Simulation summary

amorphous Ga2O3, reaction Ga-O + H2S → Ga-SH + H-O of one molecule with one Ga-O bond, at one 1.85 Å bond picked as typical, with the attacked Ga bonded to 5 O, and the leaving O to 2 Ga at an angle of 126° to the bond, in the product by r²SCAN+rVV10 (remark: a learned potential made the glass; other bonds change too; the attacked bond doesn't fully break) => Ga–O distance for the scissile bond (attacked to departing atom) 1.95 angstrom, Ga···S separation of the attacked centre and the guest molecule's S 2.54 angstrom, S(molecule)–H(transferred) distance 3.54 angstrom, separation between the departing oxygen and the hydrogen being transferred 1.03 angstrom